Computed values

Crystal & Space group & Case & Functional & Incompressibility [GPa] \\
\hline
rhombohedral B$_{2}$C$_{2}$N & R$\bar{3}$m, no. 166 & - & DFT (r2SCAN) & 355 \\
TiNb3Re4C2 & P4mm & no spin & DFT (r2SCAN) & 289 \\
hexagonal CuPt$_{3}$Li$_{2}$ & P6$_{3}$/mmc, no. 194 & - & DFT (r2SCAN) & 145 \\
hexagonal InAu$_{5}$ & P6$_{3}$22, no. 182 & - & DFT (r2SCAN) & 138 \\
monoclinic Th$_{2}$SrGeSe$_{3}$ & Cc, no. 9 & - & r2SCAN+rVV10 & 71 \\
Mo2Ru6H3 & P-3m1 & - & DFT (PBE) & 292 \\
Rb2PdSe2 & Immm & - & r2SCAN+rVV10 & 33 \\
hexagonal Be$_{3}$Mn & P6$_{3}$/mmc, no. 194 & - & DFT (r2SCAN) & 120 \\
orthorhombic Cu$_{2}$TiSc$_{3}$Si$_{3}$ & Amm2, no. 38 & - & DFT (r2SCAN) & 113 \\
rhombohedral HgPbF$_{6}$ & R$\bar{3}$, no. 148 & - & r2SCAN+rVV10 & 33 \\
cubic PtNiCr$_{6}$ & Pm$\bar{3}$, no. 200 & - & DFT (r2SCAN) & 129 \\
rhombohedral CrCdF$_{6}$ & R$\bar{3}$, no. 148 & - & DFT (r2SCAN) & 24 \\
tetragonal thorium nitride chloride & P4/nmm, no. 129 & - & DFT (r2SCAN) & 89 \\
hexagonal BiBaCs & P6$_{3}$/mmc, no. 194 & - & r2SCAN+rVV10 & 22 \\
trigonal Sn$_{2}$Ti$_{9}$B$_{4}$S$_{5}$ & P3m1, no. 156 & - & DFT (PBE) & 148 \\
tetragonal PtZr$_{3}$ & I$\bar{4}$2m, no. 121 & - & DFT (r2SCAN) & 128 \\
Ta4MnNi & I422 & no spin & DFT (r2SCAN) & 225 \\
Lu2WO6 & Fddd & - & DFT (r2SCAN) & 161 \\
rhombohedral Cu$_{4}$NaAs$_{2}$ & R$\bar{3}$m, no. 166 & - & r2SCAN+rVV10 & 66 \\
tetragonal MgLi$_{6}$SiH$_{4}$ & I4/mmm, no. 139 & - & DFT (r2SCAN) & 37 \\
tetragonal strontium disulfide & I4/mcm, no. 140 & - & r2SCAN+rVV10 & 56 \\
orthorhombic Al$_{2}$CsF$_{7}$ & Pmma, no. 51 & - & r2SCAN+rVV10 & 61 \\
hexagonal Ti$_{2}$OS & P6$_{3}$/mmc, no. 194 & - & DFT (PBE) & 156 \\
TaGeAs & P4/nmm & - & DFT (r2SCAN) & 158 \\
monoclinic BeLiN & P2$_{1}$/c, no. 14 & - & DFT (r2SCAN) & 108 \\
rhombohedral AgLaO$_{2}$ & R$\bar{3}$m, no. 166 & - & r2SCAN+rVV10 & 102 \\
tetragonal Au$_{2}$Mg$_{2}$Ba & I4/mmm, no. 139 & - & DFT (PBE) & 44 \\
tetragonal Be$_{2}$Ni & I4/mmm, no. 139 & - & DFT (r2SCAN) & 167 \\
tetragonal Pb$_{2}$Th$_{6}$C & I4/mmm, no. 139 & - & r2SCAN+rVV10 & 70 \\
Cu2SnTe3 & Imm2 & - & r2SCAN+rVV10 & 55 \\
rhombohedral BeCu$_{3}$PtGd & R3m, no. 160 & - & DFT (r2SCAN) & 140 \\
cubic InY$_{3}$B & Pm$\bar{3}$m, no. 221 & - & DFT (r2SCAN) & 62 \\